Simulation summary

Lu11Y12PdO24(O2)12 [Cm, no. 8] | r2SCAN | heat of formation: -3.06 eV per atom
Ba2PbUO6 [Fm-3m] | r2SCAN+rVV10 | heat of formation: -2.88 eV per atom
Bi7VSb24Se48 [Cm, no. 8] | r2SCAN+rVV10 | heat of formation: -0.31 eV per atom
NbSiSb [P4/nmm, no. 129] | r2SCAN | heat of formation: -0.46 eV per atom